Task: estimate the LAK on r2SCAN geometries result for an O atom (bonded to 1 In, 1 Ga and 2 Zn; to 1 In, 1 Ga and 1 Zn without the defect; 3.35 Å from the defect) at interstitial H (charge -1; as a hydroxyl; nearest metals Zn at 2.4 Å, In at 2.6 Å, In at 2.6 Å, Zn at 2.8 Å and In at 3.2 Å) in glassy InGaZnO4 (remark: such values missed their lab check; a learned potential made the glass; it may ionize in a larger cell; metals trap two of the electrons, and in HSE06 such forms are almost never as stable as charge +1; includes a lasting rearrangement of the glass).
Answer: quadrupole coupling C_Q of ¹⁷O 2.01 MHz